DFT results

Formula, System, Theory, Remark, ΔBE(Zn 2p3/2) vs. the substrate peak [eV]
fluorinated ZnO(10-10) (wurtzite) with F at 11.9 per nm², "surface Zn atom (bonded to O and 2 F, and to 2 F of the adsorbate; 2.7 Å below the adsorbate-free surface's top heavy atom) beside reacted F2 (split into 2 × F (on Zn)), at a coverage of 0.75/nm²", PBEsol ΔSCF on r2SCAN+rVV10 geometries, "its lab check passed, but had no case like this; the surface is metastable, as it has a lower form; other products may be lower", 0.92
bare zinc-blende ZnS(110), "surface Zn atom (bonded to 2 S, and to 2 Cl of the adsorbate; 0.3 Å below the adsorbate-free surface's top heavy atom) beside reacted SiCl4 (split into Cl3Si (on S and Zn) and Cl (on Zn)), coverage 0.82 per nm²", PBEsol ΔSCF on r2SCAN+rVV10 geometries, "its lab check passed, but had no case like this; other products may be lower", 0.44